| crystal | system | theory | remark | nuclear quadrupole coupling constant C_Q of ¹⁷O [MHz] | electric-field-gradient (EFG) asymmetry η |
|---|---|---|---|---|---|
| a-InGaZnO4 at a low density of 4.75 g/cm³ | O atom (neighbours Zn at 1.94 Å (which has 4 O), In at 2.04 Å (5 O), In at 2.20 Å (3 O); 3.68 Å from the defect) at an O vacancy holding one H (charge -1; as H on metal; the missing O was bonded to 2 In and 1 Ga; nearest metals Ga at 1.7 Å, In at 1.9 Å, Ga at 3.3 Å, Zn at 3.6 Å and In at 3.7 Å) | HSE06 on r²SCAN geometries | such values missed their lab check; a learned potential made the glass; it may ionize in a larger cell; metals trap two of the electrons, and in HSE06 such forms are almost never as stable as charge +1; the sign means little, as η is near 1 | -5.94 | 0.95 |